Calculated properties

| compound | space group | functional | theoretical energy gap [eV] | experiment |
|---|---|---|---|---|
| LiTaIr2 | Fm-3m | HSE | 0.00 | - |
| Hg5S4O14 | P-1 | HSE | 1.48 | - |
| CuZn2Au3Si2Te8 | P-4 | HSE | 0.90 | - |
| PaBO4 | I41/amd | HSE | 4.27 | - |
| SeO2 | P21 | HSE | 4.39 | - |
| KNaLiP7 | Pbca | HSE | 3.09 | - |
| Li5Ag2CuMg4Ge4Te16 | P-4 | HSE | 1.56 | - |
| 2H-WSe2 | - | HSE | 1.53 | band gap = 1.2 eV (layer-type) |
| Eu2BN2Br | R-3m | HSE | 1.68 | - |
| Co2TeO6 | P42/mnm | HSE | 2.92 | - |
| Mg16Cr3S19 | I4/mmm | r²SCAN | 0.00 | - |
| IrPSe | P213 | HSE | 2.24 | - |
| Y2Ag7O2Br7Cl2 | P4/nmm | r²SCAN | 1.16 | - |
| Ti3ZnN | Pm-3m | GGA-PBEsol | 0.00 | - |
| SrV10O15 | Cmce | r²SCAN+U | 0.84 | - |
| BeP2 | I41/a | HSE | 1.61 | - |
| La2WO6 | P31c | r²SCANh | 4.36 | - |
| Ca2PbGeTe4 | Pm | HSE | 1.39 | - |
| Hg3SnTe2F6 | P-3m1 | HSE06+D3 | 3.46 | - |
| Cu3Ag3Sn4Si6P12 | C2 | HSE | 0.50 | - |
| Al4Si3O12 | I-42d | HSE | 7.51 | - |
| Be4SeO7 | P63mc | HSE | 3.45 | - |
| La2Be2O5 | C2/c | DD-r²SCANH with spin-orbit coupling | 6.66 | - |
| TiTaO3N | P21 | r²SCANh | 3.36 | - |
| Ag2HgSiO4 | Fmm2 | r²SCAN | 0.09 | - |
| CuAu-I ordered InGaAs2 | P-4m2 | TASK | 0.91 | Ga0.5In0.5As (alloy): band gap = 0.8 eV (polycrystal, 100 K, direct, n = 5e16 to 2.5e18 cm-3, photoconductivity) |
| AgNbO3 | R3c | HSE | 3.37 | AgNbO3 (perovskite): band gap = 2.8 eV |
| AcTaO4 | I41/a | HSE | 6.58 | - |
| Pb7Bi4Te11Se2 | C2/m | r²SCAN+rVV10 | 0.89 | - |
| NaPd2Se3 | P-3m1 | r²SCAN+rVV10 | 0.59 | - |
| half-Heusler ScPdBi | F-43m | HSE | 0.35 | - |
| (SF3)(BF4) | R3m | HSE06+D3 | 7.83 | - |